Simulation summary

formula & symmetry & case & method & remark & result \\
\hline
rhombohedral In$_4$Al$_4$P$_4$Sb$_3$As & #160 & +0.5% biaxial strain in the (0001) plane & DFT (PBE) & - & a-axis length 8.579 Å; c 20.74 Å; ρ$_{calc}$ 4.263 g cm⁻³; ⟨d$_{NN}$⟩ 2.496 Å; shortest Sb–neighbor distance in the first coordination shell 2.645 Å; largest Sb–ligand distance in the first coordination shell 2.828 Å \\
trigonal GaAlPSb & #156 & +3% biaxial strain in the (0001) plane, other dimensions held & DFT (PBEsol) & - & ⟨d$_{NN}$⟩ 2.485 Å; shortest P–neighbor distance in the first coordination shell 2.393 Å; largest P–ligand distance in the first coordination shell 2.525 Å \\
rhombohedral InBe$_4$Au$_3$ & #146 & - & MACE-MPA-0 (machine-learned potential) & without LO-TO splitting & maximum zone-center phonon frequency (no LO-TO splitting) 364 cm^-1 \\
hexagonal molybdenum mononitride (MoN) & #194 & -1.6% biaxial strain in the (10-10) plane & DFT (r2SCAN) & - & density of states N(E) averaged over approximately E$_F$ ± 0.2 eV 0.358 states/eV per atom \\